| compound | system | method | remark | result |
|---|---|---|---|---|
| gaseous Ir(C8H13O3)3 (C8H13O3 has SMILES CC([O-])=CC(=O)OC(C)(C)C) | from a hypothetical P21/c polymorph, 4 formula units per primitive cell, isotypic with the Fe analogue | rev-vdW-DF2 | - | total dipole moment μ$_{tot}$ 3.51 D; average Ir-O bond distance 2.022 Å |
| gaseous SnClF | - | ωB97X-D3(BJ) | - | μ$_{tot}$ 3.55 D |
| gaseous W(SiH3)(OH)F4 | - | ωB97X-D3(BJ) | - | μ$_{tot}$ 0.93 D |
| gaseous Cd2I4, the dimer of CdI2 | from the crystalline phase in P3m1 with Z$_{prim}$ = 10 | rev-vdW-DF2 | - | total dipole moment μ$_{tot}$ 0.00 D |
| gaseous Zr2(C7H17N2O)2(OiPr)6 (C7H17N2O has SMILES CN(C)CC([O-])CN(C)C) | from the crystal with space group C2/c, 4 formula units per primitive cell, an ordered model of a disordered crystal | rev-vdW-DF2 | - | total dipole moment μ$_{tot}$ 3.74 D; average Zr-O bond distance 2.114 Å; average Zr-N bond distance 2.524 Å; mean bridged Zr–Zr separation 3.297 Å |
| gaseous NbCl4(NHtBu) | name: (tert-butylamido)tetrachloroniobium | ωB97M-V without VV10//ωB97X-D3(BJ) | - | μ$_{tot}$ 5.02 D |
| gaseous Sn(CH3)3(OH) | - | ωB97X-D3(BJ) | - | μ$_{tot}$ 2.21 D |
| gaseous SiHF2CH3 | - | ωB97X-D3(BJ) | - | μ$_{tot}$ 2.20 D |
| gaseous MgC13H30N4Si2, the monomer of Mg2(hmds)2(C7H12N3)2 (C7H12N3 has SMILES C1CN=C2[N-]CCCN2C1) | from the crystal with space group Pbca, 4 formula units per primitive cell, an ordered model of a disordered crystal | rev-vdW-DF2 | - | total dipole moment μ$_{tot}$ 5.56 D |
| gaseous DyC21H33O12, the monomer of Dy2(C7H11O4)6 (C7H11O4 has SMILES CCOC(=O)C=C([O-])OCC) | from the crystalline phase in P$\bar{1}$ with Z$_{prim}$ = 2 | rev-vdW-DF2 | a free molecule wasn't fully relaxed | total dipole moment μ$_{tot}$ 0.32 D |
| gaseous V(SiH3)Cl3 | - | ωB97X-D3(BJ) | - | μ$_{tot}$ 0.92 D |
| gaseous Sc(C17H29)(C8H8) | from a hypothetical P21/c polymorph, 4 formula units per primitive cell, isotypic with the Y analogue | rev-vdW-DF2 | - | total dipole moment μ$_{tot}$ 1.85 D; average Sc-C bond distance 2.430 Å |